Calculated properties

| Compound | Symmetry | Case | Functional | Remark | Frequency of the lowest Γ-point optical mode (negative values denote imaginary frequencies) [1/cm] |
|---|---|---|---|---|---|
| CsLaSn₂O₆ | #123 | - | DFT-PBEsol | - | -33.00 |
| ordered Cd₀.₂₅Zn₀.₅Hg₀.₂₅S | #82 | - | PET-MAD-S 1.6 (machine-learned potential) | - | 42.88 |
| MgTi2C | R3m | - | SevenNet-0 (machine-learned potential) | - | 95.46 |
| MoRu₂Zn | #225 | - | MACE-MPA-0 (machine-learned potential) | - | 125.3 |
| Ga2Al4N5As | P3m1 | - | PET-OMat-S (machine-learned potential) | - | 59.85 |
| AgFeSnSe₄ | #74 | - | PET-OMat-S (machine-learned potential) | - | 49.68 |
| YSc2ZnN | P4/mmm | - | MACE-MPA-0 (machine-learned potential) | - | 107.3 |
| BaCaGeS₄ | #11 | - | PET-OMat-S (machine-learned potential) | - | -66.03 |
| LaGd₅IrSe₂ | #38 | - | MACE-MPA-0 (machine-learned potential) | - | 34.02 |
| Zr₆RuSe | #2 | - | MACE-MPA-0 (machine-learned potential) | - | -39.22 |
| Ti2CoAg | I4/mmm | - | PET-OMat-S (machine-learned potential) | - | 105.6 |
| ordered W₀.₅Mo₀.₅CrC | #6 | - | SevenNet-l3i5 (machine-learned potential) | - | 111.3 |
| Al2TeSe | P-6m2 | - | r2SCAN+D3(BJ) | - | 19.43 |
| YHf₄Co₅ | #123 | - | PET-OMat-S (machine-learned potential) | - | 37.36 |
| WAs | #109 | lattice fixed to that of TaAs | DFT-r2SCAN | - | 87.33 |
| V₂Al₅Fe | #115 | - | MACE-MPA-0 (machine-learned potential) | not the ground state | 80.50 |
| C₂H₇ClN₄O₅ | #14 | at p = 4 GPa | rVV10 | - | 69.89 |
| ordered Sn₀.₅Ge₀.₅Se₀.₅Te₀.₅ | #47 | - | PET-MAD-S 1.6 (machine-learned potential) | - | -134.1 |
| Pd₄AuCuSn₂ | #47 | biaxially strained by -3% in the (001) plane | DFT-PBEsol | - | 53.09 |
| ordered Hg₀.₇₅Zn₀.₂₅Te | #38 | - | PET-MAD-S 1.6 (machine-learned potential) | - | 19.72 |
| FeCoIn | #107 | - | DFT (LDA) | - | 159.8 |
| Sb₂S₇ | #2 | - | PET-OMAD-S+D3(BJ) (machine-learned potential) | - | 36.74 |
| ScCoC₂ | #38 | - | DFT-PBEsol | - | 223.9 |
| phenanthrene (C₁₄H₁₀) | - | at p = 3 GPa | r2SCAN+D3(BJ) | - | 40.19 |